DFT-r2SCAN run on Si2Se (space group Cmce) finished: mass density = 3.53 g/cm³, energy above the convex hull of competing phases = 176 meV/atom, energy of cohesion = 4.04 eV/atom
DFT-r2SCAN run on SrCd2P2 (space group P-3m1), (10-12) surface finished: E_surf = 0.68 J/m^2
Boltzmann equation in r²SCAN+U run on B-site ordered inverse spinel NFO (space group P4122), temperature: 300 finished: average phonon linewidth-to-frequency ratio at room temperature from the Boltzmann transport equation with r2SCAN+U = 1.20 %, relative contribution of phonon coherences to the lattice thermal conductivity at room temperature (BTE, r2SCAN+U) = 2.53 %
r²SCANh run on Lu2Sn2O7 (space group Fd-3m) finished: electronic dielectric constant = 3.88, min ω_opt(Γ) = 53 cm-1, ω_max(Γ) with LO–TO splitting = 781 cm-1
HSE06 with spin-orbit coupling where it matters, at 300 K run on monoclinic Ba3Ge2P4 (space group P21/c) finished: conduction-band DOS effective mass from HSE06 = 1.89 m_0
DFT-HSE06 run on monoclinic NaLaScSbO6 (space group P21) finished: V/N = 12.6 A^3/atom
r²SCAN+rVV10 run on tetragonal KAuS2 (space group P4/mbm) finished: total magnetic moment per atom = 0.00 Bohr magnetons per atom
a fit to the RPA's screening (on r²SCAN's bands) run on monoclinic Rb2PaF7 (space group C2/c) finished: inverse screening length = 1.41 Å⁻¹
DFT-r2SCAN run on orthorhombic Sc3Cu4Si4 (space group Immm) finished: phonon-limited resistivity at room temperature along the most conductive direction (r2SCAN) = 11.78 μΩ·cm, weight resistivity due to phonon scattering (T = 300 K) = 84.1 μΩ cm g/cm³
DFT-HSE06 run on cubic Zn2Si3O8 (space group P4332) finished: calculated band-gap energy = 6.13 eV
MPB, on r²SCAN with the gap of HSE06 run on rhombohedral gallium(II) telluride (GaTe) (space group R3m) (remark: the shortest wavelength that was tried) finished: lower wavelength bound of a waveguide's anomalous-dispersion regime = 2172 nm
DFT-r2SCAN run on tetragonal Fe4Zn (space group I4/m) finished: mass density = 7.90 g/cm³, energy above the convex hull of competing phases = 31 meV/atom, energy of cohesion = 4.00 eV/atom, density of states at the Fermi level = 0.57 per eV per atom
DFT-r2SCAN run on tetragonal Cu2BeGeS4 (space group I-42m) finished: lattice thermal conductivity κa at room temperature from r2SCAN BTE calculations = 9.48 W m-1 K-1, r2SCAN lattice thermal conductivity κL in the b direction at room temperature from the phonon Boltzmann equation = 9.48 W m-1 K-1, c-axis lattice thermal conductivity at room temperature from the Boltzmann transport equation with r2SCAN = 8.62 W m-1 K-1, mean free path above which phonons carry half of the heat at room temperature (Boltzmann transport, r²SCAN) = 127.2 nm, isotopically pure average lattice thermal conductivity at room temperature (r2SCAN, BTE) = 9.33 W m-1 K-1, 4ph scattering rate Γ_4ph normalised by the total rate for heat-carrying modes at room temperature (BTE with r2SCAN force constants) = 12.0 %
an index that was given by hand run on hexagonal LiSc5In3 (space group P63/mcm), gap: HSE06, wavelength: 248, period: 100, width: 30, height: 150 (remark: with an index that was given by hand) finished: WGP extinction ratio at 248 nm = 25.2 dB, TM transmittance of the wire-grid polarizer at 248 nm = 46 %, index of refraction of the film at 248 nm = 1.71, k (film, λ = 248 nm) = 2.27
r²SCAN0 run on triclinic S12A7 (Sr12Al14O33) (space group P1) finished: E_f = -3.31 eV/atom
DFT-r2SCAN run on orthorhombic ScCu2 (space group Imma) finished: E_f = -0.22 eV/atom